Formula  Space group  Functional  Inverse screening length [Å⁻¹]
aluminum phosphate  Pnma  a fit to the RPA's screening (on r²SCAN's bands)  1.48
post-perovskite magnesium metagermanate  Cmcm  a fit to the RPA's screening (on r²SCAN's bands)  1.51
calcite-type strontium carbonate  -  a fit to the RPA's screening (on r²SCAN's bands)  1.41